An O dopant on a N site neighboring a missing Ga atom in α-gallium mononitride (charge state 0, S = 1, approximately Cs symmetry) was studied in PBEsol on HSE06 geometries (remark: the ground state is unsure), where its net unpaired spin on all gallium atoms combined equals 0.01 electrons, its net unpaired spin on all nitrogen atoms combined equals 1.99 electrons and its net unpaired spin on all oxygen atoms combined equals 0.00 electrons. Within LAK on r²SCAN geometries, an O atom (bonded to 2 In and 1 Ga; 3.03 Å from the defect) at interstitial H (charge +1; as a hydroxyl; nearest metals Ga at 2.4 Å, Ga at 2.5 Å, Ga at 2.5 Å, Ga at 2.7 Å and In at 3.2 Å) in amorphous In-Ga-Zn oxide (In:Ga:Zn = 1:3:2) (remark: such values missed their lab check; a learned potential made the glass) is found to have an oxygen-17 quadrupolar coupling C_Q of 5.32 MHz. Within r²SCAN, an O atom (bonded to 1 Ga and 3 Zn; 3.87 Å from the defect) at an O vacancy holding two H (charge +2; as one H on metal and a hydroxyl; the missing O was bonded to 3 Ga; nearest metals Ga at 1.6 Å, Ga at 2.0 Å, Ga at 2.7 Å, Ga at 3.4 Å and Ga at 3.4 Å) in non-crystalline Ga-Zn oxide of metal composition Ga:Zn = 2:1 (remark: such values missed their lab check; a learned potential made the glass; includes a lasting rearrangement of the glass) is found to have an oxygen-17 quadrupolar coupling C_Q of 4.78 MHz and an electric-field-gradient (EFG) asymmetry η of 0.62. Within r²SCAN+rVV10, the removal of one surface atom as GeF2(g) on Ge(100) slab with F surface coverage of 4.7 atoms per square nanometre, built from the bare p(2×2) surface with buckled dimers (cell area 1.28 nm²) (remark: not checked against measurements; an upper bound) is found to have a ΔE_rem (minimum over sites found, any ligands supplied by the surface) of 3.06 eV. Within RPBE//rev-vdW-DF2, the reaction Ir(EtCp)(CO)2(g) + 1/2 O3(g) → Ir(s) + cyclo[C(CHCH3)CHCHCHCH](g) + 2 CO(g) + 1/2 O2(g) + 1/2 H2O(g) (remark: this method missed its lab check, putting depositions too far uphill) is found to have a reaction energy from total electronic energies of 0.37 eV, a free energy of reaction, ΔGr, at 200 °C and a partial pressure of 1 bar for each gas of -1.62 eV, a free energy of reaction, ΔGr, at 300 °C and a partial pressure of 1 bar for each gas of -2.00 eV and a free energy of reaction, ΔGr, at 400 °C and a partial pressure of 1 bar for each gas of -2.37 eV. An O atom (bonded to 2 In and 1 Zn; to 3 In and 1 Zn without the defect; 2.69 Å from the defect) at interstitial H (charge +1; as a hydroxyl; nearest metals Ga at 2.4 Å, In at 2.6 Å, Ga at 2.8 Å, Ga at 2.9 Å and Zn at 3.0 Å) in amorphous form of InGaZnO₄ was studied in r²SCAN (remark: such values missed their lab check; a learned potential made the glass; includes a lasting rearrangement of the glass), where its oxygen-17 quadrupolar coupling C_Q equals 3.05 MHz and its electric-field-gradient (EFG) asymmetry η equals 0.01. Within GGA-PBEsol, random vacancies on the Ir sublattice of IrAl in Pm3̄m (12% of Ir sites, equivalent to 6.1 per 100 total lattice sites) is found to have a density of 12.4 g/cm^3 and a (V − V_perfect)/V_perfect at equal number of lattice sites (uncertainty ≥ 0.5 pp) of -1.8 %. the gas-phase dissociative ionization e⁻ + SeH(tBu) → SeH + tBu⁺ + 2 e⁻ was studied in B2GP-PLYP-D3(BJ)//ωB97X-D3(BJ) (remark: not checked against measurements), where its thermochemical threshold Eth(0 K) equals 9.20 eV. SiGe:B (F-43m, N_B = 8.7×10²⁰ cm⁻³, 3.7% of Si sites) (ordered alloy, neutral dopants in a periodic supercell, undoped r2SCAN lattice parameters, without SOC) was studied in LAK on r²SCAN geometries (remark: not checked against measurements), where its band velocity renormalization v/v_undoped at the Fermi surface (corrected for Brillouin-zone folding) equals 1, its spectral weight of the unfolded band at the Fermi surface equals 99 %, its site-projected band weight on B (Fermi surface) equals 2.1 % and its percentage contribution of the replaced atom to the undoped band at the Fermi level equals 1.5 %. the decomposition of adsorbed cyclo[CH(SiH₃)CHCHCHCH] into the adsorbates cyclo[CH(SiH₂)CHCHCHCH] and H on ScSi(010) terminated by Sc and Si (unit cell with c < a < b) was studied in harmonic transition-state theory on RPBE//rev-vdW-DF2 (remark: the program warned about an electronic state), where its log10 of the forward rate coefficient in s⁻¹ at 200 °C equals 10.7, its log10 of the forward rate coefficient in s⁻¹ at 300 °C equals 11.2, its log10 of the forward rate coefficient in s⁻¹ at 400 °C equals 11.6, its log10 of the backward rate constant in site⁻¹ s⁻¹ at 300 °C and unit coverages equals 8.9 and its log10 of the reaction probability per incident gas molecule at 300 °C equals -0.1. An H atom (neighbours Zn at 1.69 Å (which has 3 O), Zn at 1.77 Å (3 O), In at 2.34 Å (4 O); nearest O at 2.73 and 2.75 Å) at an O vacancy holding one H (charge +1; as H on metal; the missing O was bonded to 1 In and 3 Zn; nearest metals Zn at 1.7 Å, Zn at 1.9 Å, In at 2.2 Å, Zn at 2.5 Å and Ga at 3.6 Å) in amorphous In-Ga-Zn-O (In:Ga:Zn = 1:1:4) was studied in r²SCAN (remark: such values missed their lab check, which had only other elements; a learned potential made the glass), where its ²H quadrupole coupling constant C_Q equals -0.040 MHz and its electric-field-gradient (EFG) asymmetry η equals 0.89. Within LAK + Landauer transport, the asymmetric 40.5° grain boundary (5 -14 3)/(-5 -13 6) (Σ23) in bcc Ta (remark: the same calculation in r2SCAN missed its lab check) is found to have an areal resistance of 0.974 fΩ m², a mean probability of electron backscattering into the (5 1̄4 3) grain for incidence from that grain of 62.0 %, a mean probability of electron backscattering into the (5̄ 1̄3 6) grain for incidence from that grain of 61.5 % and a Landauer conductance divided by cross-sectional area of 0.6340 ×10¹⁵ S/m². gaseous SnH3 (name: tin trihydride) was studied in ωB97M-V//ωB97X-D3(BJ), where its contribution of tin 5p atomic orbitals to the molecular orbital that loses an electron on vertical ionization equals 74 %, its contribution of hydrogen 1s atomic orbitals to the molecular orbital that loses an electron on vertical ionization equals 12 %, its contribution of tin 5s atomic orbitals to the molecular orbital that loses an electron on vertical ionization equals 11 % and its rms radius of the hole orbital for vertical ionization equals 1.7 Å. The reaction Co(CO)3(NO) → Co(CO)2(NO)* + CO* on bare Cu(111) (0.88 nm² cell) was studied in r²SCAN+rVV10 (remark: this method missed its lab check on barriers), where its activation energy Ea referenced to the adsorbed state equals 0.20 eV and its transition-state energy relative to the separated reactants equals -0.90 eV. the aqueous cleavage of the Si-Si bond of Si(OSiH3)3-SiH3 (a cluster model of silicon under its native oxide) by F⁻ (with 3 extra explicit water molecules and 1 M etchant, via an associative route) was studied in B3LYP-D4/C-PCM (remark: this method missed its lab check), where its free-energy increase ΔG at 25 °C between the two states identified by ωB97M-V as setting the barrier equals 79.4 kJ/mol. A W dopant on an Al site in wurtzite aluminium nitride in P6₃mc (lowest-energy configuration for each charge state) was studied in HSE (remark: not checked against measurements), where its change in defect formation energy at -1.5% volumetric strain under hydrostatic deformation, charge state +1, Fermi level at the VBM equals 106 meV, its change in defect formation energy at +1.5% volumetric strain under hydrostatic deformation, charge state +1, Fermi level at the VBM equals -102 meV, its E_form(ε_biax = -2%) − E_form(ε_biax = 0), (001) plane, q = +1, EF = EV equals 211 meV, its E_form(ε_biax = +2%) − E_form(ε_biax = 0), (001) plane, q = +1, EF = EV equals -188 meV, its change in defect formation energy at -1% strain under uniaxial stress along [100] for charge state +1, most favorable orientation, Fermi level at the VBM equals 31 meV and its change in defect formation energy at +1% strain under uniaxial stress along [100] for charge state +1, most favorable orientation, Fermi level at the VBM equals -34 meV.